Within r2SCAN+rVV10, the (1 1 0) surface of ordered InAs₀.₇₅P₀.₂₅ (space group Pmm2, #25) is found to have a specific surface energy of 0.87 J/m².
Within r2SCAN meta-GGA, the (1 0 1̄) surface of Y₆GaSe₅ (space group C2/m, #12) is found to have a specific surface energy of 0.66 J/m².
The (101̄4) surface of HfZrCN (space group R3m, #160) was studied in r2SCAN meta-GGA, where its specific surface energy equals 1.67 J/m².
The (0001) surface of Fe₃Rh₄Si (space group R3̄m, #166) was studied in r2SCAN meta-GGA, where its specific surface energy equals 2.05 J/m².
The (1 1 4) surface of Pd₇In (space group I4/mmm, #139) was studied in r2SCAN meta-GGA, where its specific surface energy equals 1.42 J/m².
Within r2SCAN meta-GGA, the (1 1 3) surface of NbW₂MoB₄ (space group Amm2, #38) is found to have a specific surface energy of 3.16 J/m².
Within r2SCAN meta-GGA, the (0 1 1) surface of ordered NiGe₀.₁₂₅Si₀.₈₇₅ (space group P1̄, #2) (spin polarisation off) is found to have a specific surface energy of 1.85 J/m².
Within r2SCAN+U, the (0 1 0) surface of nickel metavanadate (space group P1̄, #2) is found to have a specific surface energy of 0.52 J/m².
Within r2SCAN meta-GGA, the (011̄5) surface of Hf₂ZrN₂ (space group R3̄m, #166) is found to have a specific surface energy of 1.71 J/m².
Within r2SCAN+rVV10, the (2 0 1) surface of Sb₃Te₂Se₂ (space group C2/m, #12) is found to have a specific surface energy of 0.29 J/m².
The (3 3 2) surface of Nb₄CoSi (space group P4/mcc, #124) (spin polarisation off) was studied in DFT (PBEsol), where its specific surface energy equals 2.74 J/m².
The (021) surface of B4C (space group Cm) was studied in r2SCAN meta-GGA (remark: may be polar), where its specific surface energy equals 3.40 J/m².
The (101̄0) surface of Ru₂B₃ (space group P6₃/mmc, #194) was studied in r2SCAN meta-GGA, where its specific surface energy equals 2.67 J/m².
Within r2SCAN+rVV10, the (011̄4) surface of Y₃Cu₂Ga (space group P3̄m1, #164) is found to have a specific surface energy of 1.31 J/m².
The (0 0 1) surface of VIn₃₁Sn₁₆Se₁₆ (space group P2, #3) was studied in r2SCAN+rVV10, where its specific surface energy equals 0.65 J/m².
The (110) surface of Ag2ZnSiSe4 (space group I-4) was studied in r2SCAN meta-GGA, where its specific surface energy equals 0.46 J/m².
The (1 1 1̄) surface of magnesium molybdate (space group P1̄, #2) was studied in r2SCAN meta-GGA, where its specific surface energy equals 0.71 J/m².
The (112) surface of ThCr2Ge2C (space group P4/mmm) was studied in r2SCAN+rVV10, where its specific surface energy equals 1.80 J/m².
Within r2SCAN+rVV10, the (1 0 3) surface of ZnIn₂SnP₄ (space group I4̄2m, #121) is found to have a specific surface energy of 0.98 J/m².
The (121) surface of Ti5Rh6Al (space group Immm) was studied in r2SCAN meta-GGA, where its specific surface energy equals 2.13 J/m².
The (1 1 2) surface of Zr₂Nb₂Rh (space group I4/mmm, #139) was studied in r2SCAN meta-GGA, where its specific surface energy equals 2.13 J/m².
Within r2SCAN+rVV10, the (1 1 0) surface of Ag₂PbHgTe₃S (space group Cm, #8) is found to have a specific surface energy of 0.32 J/m².
The (213̄2) surface of Sc₃Tc (space group P6₃/mmc, #194) was studied in r2SCAN+rVV10 (remark: perhaps lowered by a distortion), where its specific surface energy equals 1.37 J/m².
Within r2SCAN meta-GGA, the (1 0 3) surface of ordered W₀.₆₂₅Mo₀.₃₇₅ (space group P4/mmm, #123) is found to have a specific surface energy of 3.56 J/m².
Within r2SCAN meta-GGA, the (31-2) surface of Ta2Nb3C4 (space group C2/m) is found to have a specific surface energy of 1.92 J/m².
Within r2SCAN+U, the (13-1) surface of MoP2O7 (space group C2) is found to have a specific surface energy of 0.79 J/m².
Within r2SCAN meta-GGA, the (1 0 3) surface of Fe₅Al₄Si (space group P4/mmm, #123) is found to have a specific surface energy of 1.92 J/m².
The (010) surface of Ag2SiTe2Se (space group Cmc21) was studied in r2SCAN+rVV10, where its specific surface energy equals 0.31 J/m².
Within r2SCAN meta-GGA, the (0 0 1) surface of Bi₄ZnO₉ (space group P2/c, #13) (remark: may be polar) is found to have a specific surface energy of 0.73 J/m².
The (1 1 0) surface of Ta₃Ga₂N (space group P4₁32, #213) was studied in r2SCAN+rVV10, where its specific surface energy equals 2.20 J/m².
Within r2SCAN+rVV10, the (1 0 0) surface of defect chalcopyrite cadmium indium telluride (space group I4̄, #82) is found to have a specific surface energy of 0.50 J/m².
The (1 2 1) surface of FeIr₄ (space group I4/m, #87) was studied in r2SCAN meta-GGA, where its specific surface energy equals 2.41 J/m².